Ta₃TiW₄ (P4/mmm, tetragonal)
functional: DFT-HSE06
density of electronic states g(E) within roughly 0.2 eV on either side of the Fermi level: 0.850 states/eV per atom
modulus of rigidity (Hill average): 54.05 GPa
Hill-averaged Young's modulus: 151.1 GPa
single-crystal elastic constant C11: 333.2 GPa
single-crystal elastic constant C12: 200.6 GPa
single-crystal elastic constant C13: 207.0 GPa

SnGePAs (R3m, rhombohedral)
functional: DFT-HSE06
density of electronic states g(E) within roughly 0.2 eV on either side of the Fermi level: 0.316 states/eV per atom
Fermi velocity averaged over the Fermi surface: 8.455 10⁵ m/s